Computed values

A freestanding sheet of SnPtS2Se2 (+1% uniaxial strain in its plane, at right angles to a shortest lattice vector) was studied in PBEsol, where its hole effective mass (harmonic mean over directions) equals 0.390 m_e, its total energy per atom referenced to zero strain equals 0.792 meV per atom and its 2D uniaxial stress σ (positive in tension) equals 0.727 N/m.
InGaAl2N4 [I-4] (at 5 GPa) was studied in PBEsol, where its softest optical mode frequency at q = 0 (negative if unstable) equals 175.3 cm^-1 and its average high-frequency dielectric constant equals 5.583.
ordered W0.75Mo0.25S2 [Imm2] (+2.25% biaxial strain in the (010) plane, other dimensions held) was studied in PBE+D3(BJ), where its average nearest-neighbour interatomic distance equals 2.420 angstrom, its distance from sulfur to the closest atom in its first coordination shell equals 2.413 angstrom and its maximum first-shell S–neighbour separation r_max equals 2.425 angstrom.
Within PET-OMat-S (machine-learned potential), PdNiGeSi [Pm] (+4.5% biaxial strain in the (001) plane, other dimensions held) is found to have a total energy per atom referenced to zero strain of 48.28 meV per atom and a mean in-plane normal stress in the tension-positive convention of 10.63 GPa.